{"compound": "adsorbate-free Ru (0001) facet", "system": "surface Ru atom (bonded to 9 Ru, and to F of the adsorbate; level with the adsorbate-free surface's top heavy atom; one of 9 alike) beside reacted ClF3 (split into Cl (on Ru) and 3 × F (on Ru)), areal coverage of 0.99 per square nanometer", "method": "RPBE ΔSCF on r²SCAN+rVV10 geometries", "remark": "its lab check passed, but had no case like this; other products may be lower", "ruthenium 3d5/2 electron binding energy below the Fermi level after calibration against a single experimental peak [eV]": 279.74, "Ru 3d5/2 BE shift from the substrate signal [eV]": -0.26}
{"compound": "clean RuAl(110)", "system": "surface Ru atom (bonded to 6 Al and 4 Ru, and to O of the adsorbate; 0.1 Å above the adsorbate-free surface's top heavy atom) beside intact adsorbed CO2, areal coverage of 1.00 per square nanometer", "method": "r²SCAN ΔSCF on r²SCAN+rVV10 geometries", "remark": "its lab check passed, but had no case like this; its calibration, in a metal, may not carry over", "ruthenium 3d5/2 electron binding energy below the Fermi level after calibration against a single experimental peak [eV]": 278.87}